ordered Ga0.5Al0.5P(11-20) surface [P3m1], 3.8 Å slab by r²SCAN -> EA 3.71 eV
Sr2SbVO6 [Pm] by revPBE -> formation energy per atom -2.30 eV per atom
GaSe, neutral Se vacancy (V_Se) in a sheet, supercell of 36 atoms by GGA-PBEsol -> EA 4.63 eV
calcite-type GaBO3 [R-3c], neutral B-on-Ga antisite, 40-atom cell by GGA-PBEsol -> average nearest-neighbor outward relaxation at the defect site -0.078 Å, largest displacement of a host atom 0.309 Å
ordered W0.5Mo0.5(1 0 0) surface [Cmmm], 4.7 Å slab by GGA-PBEsol -> density of states N(E) averaged over approximately EF ± 0.2 eV 1.850 states/eV per atom
Ga4P3As [Amm2], neutral P vacancy (site 2 of 2), 32-atom cell, from the pure elements by WC (remark: doubtful: it includes the strain energy of another functional's geometry) -> energy of formation 3.27 eV
Mg2Zn(10-10) surface [P-62m], 18.5 Å slab by PET-OMat-S (machine-learned potential) -> surface energy γ 0.61 J/m^2
In2GaP3 [P3m1], Pb substituting for In (site 2 of 2), 1 in 8 by r2SCAN+D3(BJ) -> calculated largest gap near EF 0.559 eV, calculated energy separation between the highest filled and lowest empty states 0.000 eV
ordered Sn0.25Ge0.75 [P63mc] by LAK -> density of states N(E) averaged over approximately EF ± 0.4 eV 0.049 states/eV per atom
trirutile Fe2TeO6, Nb substituting for Te (Nb_Te), on 1 of 4 sublattice sites by HSE (remark: not the ground state) -> net magnetic moment of the simulation cell (spin only) 27 μB, highest spin magnetic moment among all atomic sites 4.043 μB
YTiSi [P4/nmm], neutral Si vacancy (V_Si), supercell of 24 atoms by GGA-PBE (remark: doubtful) -> net magnetic moment of the simulation cell (spin only) 0.593 μB
ordered Ge0.5Si0.5O2 [Pmn21] by HSE06@PBE -> calculated VBM–CBM gap 4.88 eV
Al2TaNbN4O2 [P1], neutral N vacancy (V_N) (site 4 of 4), supercell of 30 atoms by HSE06+D3(BJ) -> calculated energy separation between the highest filled and lowest empty states 1.518 eV, net magnetic moment of the simulation cell (spin only) 1 μB, highest spin magnetic moment among all atomic sites 0.234 μB
Al3PAs2(11-20) surface [P3m1], 6.0 Å slab by PBE0@PBE -> calculated VBM–CBM gap 1.68 eV
Si2SnGe [P31m] by GFN1-xTB (tight binding) -> Hill-averaged shear modulus GH 31.98 GPa, Hill Young's modulus EH 84.28 GPa, elastic stiffness c11 125.7 GPa, elastic stiffness c12 57.05 GPa, elastic stiffness c13 47.24 GPa, elastic stiffness c33 139.9 GPa
Co2NiSi6(1 0 0) surface [I4/mmm], 7.5 Å slab by GGA-PBEsol -> work function 5.08 eV
Si4C3Ge [P-4m2], B substituting for C (B_C) (site 2 of 2), on 1 of 12 sublattice sites by GGA-PBEsol (remark: doubtful) -> density of states N(E) averaged over approximately EF ± 0.4 eV 0.143 states/eV per atom
AlB2-type VB2 [P6/mmm], C substituting for B, 1 in 16 by GGA-PBE (remark: doubtful: it includes the strain energy of another functional's geometry) -> ΔE_sub 2.06 eV
LuScY2O6 [Cm] by r²SCAN -> mean bond length at the Lu site for 4-fold coordination 2.164 Å
Y3TiO6 [P-62m] by DFT-LDA -> density of states N(E) averaged over approximately EF ± 0.4 eV 0.432 states/eV per atom, degree of spin polarisation around EF 39.57 %, highest spin magnetic moment among all atomic sites 0.467 μB
B2 VFe(1 1 0) surface, 12.0 Å slab by GGA-PBEsol -> magnetic moment per atom 0.20 μ_B/atom
WMo3STe7 [Pm], neutral Te vacancy (V_Te) (site 4 of 7), 48-atom host supercell, chemical potentials taken from the elemental phases by optB88-vdW (remark: doubtful: it includes the strain energy of another functional's geometry) -> energy of formation 1.96 eV
Ti6Si6C11As [Cm], far pair by GGA-PBE (remark: doubtful: it includes the strain energy of another functional's geometry) -> pair association energy (negative favors association) -1.138 eV
1T-TiSe2 [P-3m1], Sn substituting for Ti (Sn_Ti), on 1 of 9 sublattice sites by rev-vdW-DF2 -> ΔE_sub 3.16 eV